With r²SCAN+SOC, we obtain for the neutral Te vacancy (VTe) (site 3 of 4) in BeZnTe2 (Cm, no. 8) (32-atom cell, chemical potentials of the pure elements) (remark: doubtful: it includes the strain energy of another functional's geometry) an E_form of 3.32 eV. With r2SCAN, we obtain for a neutral Ta-on-Nb antisite in TaNbC2 (R-3m) (32-atom cell, from the pure elements) an E_form of -0.05 eV. With r2SCAN, we obtain for the neutral Ge vacancy (VGe) (site 3 of 5) in Sn5Ge5Si6 (P3m1, no. 156) (48-atom cell, chemical potentials of the pure elements) (remark: doubtful) an E_form of -0.31 eV. Calculations on a neutral Lu-on-Ba antisite (LuBa) (site 2 of 2) in Ba2LuInSe5 (P2_1, no. 4) (36-atom cell, chemical potentials of the pure elements) with AM05 (remark: doubtful: it includes the strain energy of another functional's geometry) yield an E_form of 2.19 eV. Calculations on a neutral Zr-on-W antisite (ZrW) (site 2 of 2) in Zr3W3N4 (C2, no. 5) (30-atom cell, chemical potentials of the pure elements) with HSE06 (remark: doubtful: it includes the strain energy of another functional's geometry) yield an E_form of -3.07 eV. With r²SCAN+D3(BJ), we obtain for the neutral Se vacancy (VSe) (site 2 of 4) in NbW2ReSe8 (Imm2, no. 44) (24-atom cell, chemical potentials of the pure elements) an E_form of 3.10 eV. With r2SCAN, we obtain for the neutral F vacancy (Vac_{F}) (site 1 of 2) in LiVF6 (C2/m, no. 12) (32-atom cell, chemical potentials of the pure elements) an E_form of 3.00 eV. Calculations on a neutral Cu-on-Si antisite in BaCuSi (P213) (24-atom cell, from the pure elements) with rev-vdW-DF2 (remark: doubtful: it includes the strain energy of another functional's geometry) yield an E_form of 0.64 eV. With LDA, we obtain for a neutral Ba vacancy (9-fold site) in Ba3Ti2S7 (I4/mmm) (24-atom cell, from the pure elements) (remark: doubtful: it includes the strain energy of another functional's geometry) an E_form of 6.90 eV. Calculations on the neutral Te vacancy (VTe) (site 2 of 2) in Ga2TeSe (P-1, no. 2) (32-atom cell, chemical potentials of the pure elements) with PET-OMat-S+D3(BJ) (machine-learned potential) yield an E_form of 2.40 eV. Calculations on a neutral Al-on-Ga antisite in GaAl3N4 (I-42m) (40-atom cell, from the pure elements) with r²SCAN+D3(BJ)-ATM yield an E_form of -1.89 eV. With rev-vdW-DF2, we obtain for a neutral interstitial H atom (H_{i}) in ZrSnS2Te2 (P-3m1, no. 164) (24-atom cell, chemical potentials of the pure elements) an E_form of 0.52 eV. Calculations on a neutral Se-on-Ga antisite (SeGa) in In2GaTe2Se (I4mm, no. 107) (30-atom cell, chemical potentials of the pure elements) with PBEsol yield an E_form of 0.58 eV. Calculations on the neutral S vacancy (VS) (site 1 of 5) in Hf4S5Te3 (Pm, no. 6) (24-atom cell, chemical potentials of the pure elements) with PET-OMAD-S+D3(BJ) (machine-learned potential) yield an E_form of 4.19 eV. Calculations on the neutral Cl vacancy (VCl) in TlCdCrCl6 (P312, no. 149) (27-atom cell, chemical potentials of the pure elements) with r²SCAN+rVV10 (remark: doubtful: it includes the strain energy of another functional's geometry) yield an E_form of 2.57 eV. With r2SCAN, we obtain for a neutral Pt interstitial in Sr3Pt4Zn4 (I-42m) (33-atom cell, from the pure elements) an E_form of 0.07 eV. Calculations on the neutral Pt vacancy (Vac_{Pt}) (site 4 of 5) in VMoPt14 (P4/mmm, no. 123) (32-atom cell, chemical potentials of the pure elements) with HSE06 (remark: doubtful: it includes the strain energy of another functional's geometry) yield an E_form of 1.59 eV. Calculations on the neutral Pd vacancy (VPd) in FePt6Pd (P4/mmm, no. 123) (32-atom cell, chemical potentials of the pure elements) with PBEsol yield an E_form of 1.20 eV. Calculations on a neutral interstitial H atom (H_{i}) in Ti2WGe2 (P4/mbm, no. 127) (30-atom cell, chemical potentials of the pure elements) with rev-vdW-DF2 (remark: doubtful: it includes the strain energy of another functional's geometry) yield an E_form of -0.39 eV. Calculations on a neutral As vacancy (next to 2 Al and 2 In) in InAl3As3Sb (C2) (48-atom cell, from the pure elements) with r²SCAN+rVV10 (remark: doubtful: it includes the strain energy of another functional's geometry) yield an E_form of 3.42 eV. With GAM, we obtain for a neutral Ga-on-Fe antisite (GaFe) in Fe2NiGa (P4/mmm, no. 123) (32-atom cell, chemical potentials of the pure elements) (remark: doubtful: it includes the strain energy of another functional's geometry) an E_form of -0.23 eV. With HSE06, we obtain for the neutral Ni vacancy (VNi) (site 1 of 3) in Ca2Ni4InSb3 (P-4m2, no. 115) (30-atom cell, chemical potentials of the pure elements) (remark: doubtful: it includes the strain energy of another functional's geometry) an E_form of 0.61 eV. Calculations on the neutral Hf self-interstitial (Hf_{i}) in TlCuHfSe3 (Cmcm, no. 63) (36-atom cell, chemical potentials of the pure elements) with MACE-MPA-0 (machine-learned potential) yield an E_form of -0.13 eV. Calculations on a neutral H interstitial in Hf2NiSi2 (C2/m) (30-atom cell, from the pure elements) with PET-OMat-S (machine-learned potential) yield an E_form of -0.33 eV. With r2SCAN, we obtain for the neutral Pt vacancy (VPt) (next to 3 Ge and 10 Pt) in Pt5Ge (C2/m, no. 12) (supercell size: 36 atoms, chemical potential limit: Pt-rich) an E_form of 0.51 eV. Calculations on the neutral In vacancy (VIn) (site 4 of 7) in In7AlP7As (Pm, no. 6) (32-atom cell, chemical potentials of the pure elements) with LDA (remark: doubtful: it includes the strain energy of another functional's geometry) yield an E_form of 4.26 eV. With LDA, we obtain for a neutral B interstitial in CaY6Se8 (Fm-3m) (60-atom cell, from the pure elements) (remark: doubtful: it includes the strain energy of another functional's geometry) an E_form of 2.25 eV. Calculations on the neutral Ge vacancy (VGe) in Y4Pd3Ge (Pmm2, no. 25) (32-atom cell, chemical potentials of the pure elements) with HSE06 (remark: doubtful: it includes the strain energy of another functional's geometry) yield an E_form of 2.07 eV. Calculations on a neutral Bi-on-Zr antisite (BiZr) in ZrBi (P2_13, no. 198) (supercell size: 32 atoms, chemical potential limit: Zr-rich) with PBEsol yield an E_form of 3.18 eV. With r2SCAN, we obtain for a neutral Al-on-Ti antisite (AlTi) in Ti2Al5 (P-1, no. 2) (supercell size: 28 atoms, chemical potential limit: Al-rich) an E_form of -0.54 eV. Calculations on the neutral La self-interstitial (La_{i}) in La2Au4InGa3 (P-4m2, no. 115) (30-atom cell, chemical potentials of the pure elements) with HSE06 (remark: doubtful: it includes the strain energy of another functional's geometry) yield an E_form of 2.25 eV. Calculations on a neutral interstitial Li atom (Li_{i}) in Hf4S3Se4Te (Pm, no. 6) (24-atom cell, chemical potentials of the pure elements) with r²SCAN+D3(BJ) yield an E_form of -1.60 eV.